DFT results

When a slab model of the monoclinic Hf0.5Zr0.5O2 (100) surface (P21/c, free-standing, 6 cation layers) (layered Hf/Zr ordering, 1 adsorbed NH3 per face, 27 Å² surface cell) is calculated with one-shot HSE06 on r2SCAN+rVV10 orbitals and geometries (remark: not checked against measurements; sensitive to the arrangement of H; the k-mesh can miss a band edge), the ionisation energy I (mean of top and bottom faces) is 6.24 eV, the electron affinity averaged over both surfaces is 1.06 eV and the calculated bandgap (counting any surface states) is 5.18 eV. We ran r2SCAN on dissolved Ni in Cu (Fm-3m) (remark: this method missed its lab check on differences between solutes) and found that its equilibrium Ea for diffusion via vacancies, from the ground-state site is 2.31 eV. When Al at the Σ9 symmetric tilt grain boundary with [1-10] tilt axis and (114) habit plane in fcc Rh (area per solute atom of 1.23 nm²) is calculated with PBEsol (remark: only its sign in r2SCAN was checked against measurements; the fracture surfaces are metastable), the Rice-Wang change in cleavage work per impurity atom (negative when embrittling), impurity at its minimum-energy site on either cleaved surface is -0.24 eV. We ran r2SCAN+rVV10 on wurtzite Al0.67Sc0.33N containing 2.08 at.% lutetium relative to total cations (cell and ions relaxed to zero stress, single Al31Sc16LuN48 SQS cell) (remark: this method missed its lab check) and found that its thickness-mode electromechanical coupling coefficient kt² is 21.8 %. We ran HSE06 on r2SCAN geometries on an O atom (bonded to 2 In and 1 Ga; to 3 In and 1 Ga without the defect; 2.87 Å from the defect) at an O vacancy holding one H (charge -1; as H on metal; the missing O was bonded to 1 In and 2 Ga; nearest metals In at 1.5 Å, Ga at 1.7 Å, Ga at 2.7 Å, Ga at 3.5 Å and In at 3.7 Å) in a-InGaO (In:Ga = 1:1) (remark: such values missed their lab check; a learned potential made the glass; metals trap two of the electrons, and in HSE06 such forms are almost never as stable as charge +1) and found that its ¹⁷O quadrupole coupling constant (C_Q) is 4.40 MHz. We ran optB88-vdW//rev-vdW-DF2 on the reaction Ir(CH2CHCH2)2(CH2CCH2)* → Ir(CH2CHCH2)2* + CH2CCH2* on Ir(211) (remark: this method puts whole depositions too far uphill) and found that its reaction energy relative to isolated adsorbed species, without coadsorbate interactions is -0.47 eV. We ran scalar-relativistic ωB97M-V on the O + Pt system (two neutral atoms in free space) (zero of energy at infinitely separated atoms, lowest electronic state obtained) (remark: not checked against measurements; lacks spin-orbit coupling, which matters here) and found that its energy relative to the separated atoms at R = 1.4 Å is 0.301 eV and its energy relative to the separated atoms at R = 1.5 Å is -2.330 eV. When Ti on Hf's site in HfO2 (Pca21) is calculated with HSE06, the dNN(Ti–O) at q = +2 is 1.86 angstrom, the off-center displacement of Ti (charge state +2) is 0.36 angstrom, the dNN(Ti–O) at q = 0 is 1.86 angstrom, the off-center displacement of Ti (charge state 0) is 0.08 angstrom, the dNN(Ti–O) at q = -1 is 2.02 angstrom and the off-center displacement of Ti (charge state -1) is 0.07 angstrom. We ran r2SCAN on an O atom (bonded to 1 In, 2 Ga and 1 Zn; 2.88 Å from the defect) at an O vacancy holding one H (charge +1; as H on metal; the missing O was bonded to 2 In, 1 Ga and 1 Zn; nearest metals In at 2.0 Å, Zn at 2.1 Å, Ga at 2.2 Å, In at 2.8 Å and Zn at 3.2 Å) in InGaZnO4 with an amorphous structure (remark: such values missed their lab check; a learned potential made the glass) and found that its ¹⁷O quadrupole coupling constant (C_Q) is -2.75 MHz and its η (EFG) is 0.76. We ran scalar-relativistic r2SCAN on the Mn + Mo system (two neutral atoms in free space) (lowest electronic state found, unrestricted calculation) (remark: spin-contaminated, so the true ground state's may differ) and found that its net number of unpaired electrons at 1.2 Å is 1, its net number of unpaired electrons at 1.3 Å is 1, its net number of unpaired electrons at 1.4 Å is 1, its net number of unpaired electrons at 1.6 Å is 1, its net number of unpaired electrons at 1.8 Å is 1 and its net number of unpaired electrons at 2 Å is 1. We ran rev-vdW-DF2 on the band of the bend of NH bonded to three Al (the lower in wavenumber of 2 such; one mode per cell) at the reacting site before the step N-H* + MoO2Cl2 → N-MoO2Cl* + HCl on (10-10) surface of AlN with one NH2 group bonded to each outermost aluminum and one hydrogen atom to each outermost nitrogen (A_cell = 0.9 nm²) and found that its harmonic vibrational wavenumber ν̃ is 942 cm^-1. We ran optB88-vdW//r2SCAN+rVV10 on the reaction Mo(CO)6 → Mo(CO)5* + CO at a full inhibitor layer of benzenethiol (bound by PhSH + NH2* → C6H5S* + NH3; 3.4 per nm²), less one molecule per cell, on a-Si3N4 with 4.3 NH2/nm² and 4.3 NH/nm² (slab cell with a surface area of 1.16 nm²) (remark: not checked against measurements; an unconfirmed saddle; its edge-sharing tetrahedra may be unusually reactive; one patch of a glass that a learned potential made; the slab has a lower form) and found that its transition-state energy relative to the separated reactants is 0.69 eV, its activation energy Ea referenced to the adsorbed state is 1.36 eV and its change in transition-state energy due to the inhibitor (inhibited − uninhibited, most favorable site on each) is 0.26 eV. We ran r2SCAN+rVV10 on HfCl4 adsorbed on NH-terminated TiN(111) (a full NH monolayer on the sites of the next N layer) (slab cell with a surface area of 0.93 nm²) and found that its closest approach of the molecule's Hf to any surface N atom is 2.28 angstrom, its closest approach of the molecule's Cl to any surface H atom is 2.26 angstrom, its largest Hf-Cl bond stretch on adsorption is 8 % and its sum of the Bader net atomic charges over the adsorbed molecule is -0.19 e. We ran r2SCAN + harmonic transition-state theory on a three-Ga-backed N dangling-bond trap near the Al2O3-on-Al0.25Ga0.75N(0001) interface (1.0 Å into the Al0.25Ga0.75N from interface 2, the N face, (000-1), of Al0.25Ga0.75N against Al2O3, total charge 0, reaction: N-H + H′2 → N-H′ + HH′) (remark: one path at one site in one model; only H's modes are counted, with one too many at the saddle; no tunnelling; not checked against measurements) and found that its forward H/D kinetic isotope effect at 125 °C is 2.0, its forward H/D kinetic isotope effect at 400 °C is 1.5, its kinetic isotope effect on the reverse rate constant, kH/kD, at 125 °C is 2.0 and its kinetic isotope effect on the reverse rate constant, kH/kD, at 400 °C is 1.5. We ran ωB97M-V//ωB97X-D3(BJ) on the gas-phase dissociative electron attachment e⁻ + AlMe2(SH) → AlMe(SH)⁻ + CH3 (remark: not checked against measurements) and found that its thermochemical threshold at 0 K is 2.12 eV. We ran harmonic transition-state theory on RPBE//rev-vdW-DF2 on decomposition of adsorbed CH3CH(CH2)NC(CH2)NC(CH3)CH3 to adsorbed CH3CH(CH2)NC(CH2)N and adsorbed CH3CCH3 on Ni/Si-terminated NiSi(111) (remark: the surface itself rearranges) and found that its log10 of the forward rate constant in s⁻¹ at 200 °C is 8.9, its log10 of the forward rate constant in s⁻¹ at 300 °C is 10.0 and its log10 of the forward rate constant in s⁻¹ at 400 °C is 10.8.